| crystal | system | method | remark | wall width 2ξ of a tanh profile [Å] |
|---|---|---|---|---|
| 180-degree domain wall lying in the (100) plane of tetragonal BaTiO3 | at -3% biaxial strain across the polar axis | r2SCAN | the same calculation in r2SCAN+rVV10 missed its lab check | 2.2 |
| (10-10) 180° domain wall in R3c LiNbO3 | the X wall, at -1% biaxial strain across the polar axis | PBEsol | - | 2.0 |
| 180-degree domain wall lying in the (100) plane of tetragonal KNbO3 | at -1% biaxial strain across the polar axis | r2SCAN | the same calculation in r2SCAN+rVV10 missed its lab check | 2.0 |
| head-to-tail 90° domain wall on (101) in tetragonal PbTiO3 | - | r²SCAN+rVV10 | this method missed its lab check | 3.5 |